When B-doped Si(001) with +2.5% applied strain in As ambient (Δμ_As = −0.37 eV) is calculated with VASP (PBE), the chemical potential at which the surface clears is -0.829 eV, the mean surface stress is 1.73 N/m, the distance to the nearest boundary in the phase diagram is 0.43 eV and the energy change upon segregation ΔE_seg is -0.0298 eV.